| formula | space group | case | theory | remark | result |
|---|---|---|---|---|---|
| wurtzite aluminum nitride | P63mc, hexagonal | N–H defect pair (N(i)–H(i)), ground-state structure at each charge state q | HSE | not checked against measurements | defect relaxation volume in charge state -2 at EF = E_VBM 13.1 Å^3; V_rel (q = -2, EF = CBM) -0.9 Å^3; linear strain dependence of the formation energy under in-plane biaxial tension on (001), defect charge -2, Fermi level pinned at the valence band edge -474 meV/%; dE_f/dε for uniaxial stress ∥ [100] (ε > 0 in tension, q = -2, EF = E_VBM, min. over orientations) -169 meV/%; max. dE_f/dε over orientations (uniaxial stress ∥ [100], tensile ε > 0, q = -2, EF = E_VBM) -167 meV/% |
| monoclinic hafnium oxide | - | Rh on the Hf site (RhHf), ground-state structure at each charge state q | DD-r2SCAN | not checked against measurements | defect relaxation volume in charge state -1 at EF = E_VBM 1.2 Å^3; V_rel (q = -1, EF = CBM) -0.1 Å^3; linear strain dependence of the formation energy under in-plane biaxial tension on (001), defect charge -1, Fermi level pinned at the valence band edge 46 meV/%; strain coefficient of the formation energy for uniaxial stress along [100], tension positive, charge state q = -1, EF = VBM -54 meV/% |
| hexagonal lanthanum oxide | P-3m1, trigonal | vanadium on the La site, ground-state structure at each charge state q | r²SCAN | not checked against measurements | defect relaxation volume in charge state +2 at EF = E_VBM 5.0 Å^3; V_rel (q = +2, EF = CBM) 5.6 Å^3; linear strain dependence of the formation energy under in-plane biaxial tension on (001), defect charge +2, Fermi level pinned at the valence band edge 226 meV/%; strain coefficient of the formation energy for uniaxial stress along [100], tension positive, charge state q = +2, EF = VBM 43 meV/% |
| zircon-type hafnium silicate | - | O vacancy defect (VO), ground-state structure at each charge state q | DD-r2SCAN | the spin is unsure; not checked against measurements | defect relaxation volume in charge state -2 at EF = E_VBM 1.3 Å^3; V_rel (q = -2, EF = CBM) -6.5 Å^3; linear strain dependence of the formation energy under in-plane biaxial tension on (001), defect charge -2, Fermi level pinned at the valence band edge 49 meV/%; dE_f/dε for uniaxial stress ∥ [100] (ε > 0 in tension, q = -2, EF = E_VBM, min. over orientations) 5 meV/%; max. dE_f/dε over orientations (uniaxial stress ∥ [100], tensile ε > 0, q = -2, EF = E_VBM) 41 meV/% |